CHCHCHCHCCH on Mo(111)
functional: RPBE//rev-vdW-DF2
remark: the same calculation in rev-vdW-DF2 missed its lab check
formation energy (against CH4(g) and H2(g)): 6.82 eV

N on O's site in amorphous In-Ga oxide (In:Ga = 1:2), at an O site originally bonded to Ga at 1.88 Å, Ga at 1.91 Å, Ga at 1.95 Å, Fermi level at the conduction band minimum, against ½N2 and ½O2
functional: HSE06
remark: a learned potential made the glass; not checked against measurements, and a related check on crystals missed; one site in one model
formation energy (charge +1): 5.47 eV
formation energy (charge -1): 3.29 eV

c-[C(C(C)(CH3))CCC(CH2)CHCH] adsorbed on Ru(0001)
functional: optB88-vdW//rev-vdW-DF2
remark: the same calculation in rev-vdW-DF2 missed its lab check
formation energy (against CH4(g) and H2(g)): 9.04 eV

fluorine-on-oxygen substitutional defect in InGaZnO4 (amorphous), relative to half a molecule each of F2 and O2, electron chemical potential at the CBM, O site with original nearest neighbours Ga at 1.84, 1.88 Å and Zn at 2.03 Å
functional: r2SCAN
remark: a learned potential made the glass; not checked against measurements; one site in one model; in a larger cell the conduction band may take its electrons; includes a lasting rearrangement of the glass
formation energy (charge -1): 1.68 eV